Task: estimate the the study of adsorption in HSE06+D4 (starting from r2SCAN's structures) result for the (01$\bar{1}$2) surface plane of delafossite CuGaO$_{2}$ (space group R$\bar{3}$m).
Answer: energy of adsorption of OH from the D4-corrected HSE06 hybrid functional 0.96 eV

Q: What does the study of adsorption in HSE06+D4 (starting from r2SCAN's structures) give for the (100) surface plane of Pr$_{2}$NbO$_{4}$(AsO$_{4}$) (space group I$\bar{4}$m2)?
A: The energy of adsorption of OH from the D4-corrected HSE06 hybrid functional is 2.11 eV.

Task: estimate the the study of adsorption in HSE06+D4 (starting from r2SCAN's structures) result for the (20$\bar{1}$) surface plane of Nb$_{2}$O$_{5}$ (space group C2/m).
Answer: energy of adsorption of OH from the D4-corrected HSE06 hybrid functional 1.80 eV

Task: estimate the the study of adsorption in HSE06+D4 (starting from r2SCAN's structures) result for the (10$\bar{1}$0) surface plane of AlGeO$_{3}$ (space group P$\bar{3}$1m).
Answer: energy of adsorption of OH from the D4-corrected HSE06 hybrid functional 1.45 eV

Task: estimate the the study of adsorption in HSE06+D4 (starting from r2SCAN's structures) result for the (10$\bar{1}$0) surface plane of Co$_{3}$MnO$_{8}$ (space group P6$_{3}$mc).
Answer: energy of adsorption of OH from the D4-corrected HSE06 hybrid functional 1.30 eV

Task: estimate the the study of adsorption in HSE06+D4 (starting from r2SCAN's structures) result for the (01$\bar{1}$1) surface plane of A-type La$_{2}$O$_{3}$.
Answer: energy of adsorption of OH from the D4-corrected HSE06 hybrid functional 1.13 eV

Q: What does the study of adsorption in HSE06+D4 (starting from r2SCAN's structures) give for the (201) surface of Dy2Mo3O12 (space group P-421m)?
A: The energy of adsorption of OH from the D4-corrected HSE06 hybrid functional is 1.79 eV.

Task: estimate the the study of adsorption in HSE06+D4 (starting from r2SCAN's structures) result for the (001) surface plane of Ruddlesden–Popper KLaTiO$_{4}$.
Answer: energy of adsorption of OH from the D4-corrected HSE06 hybrid functional 2.438 eV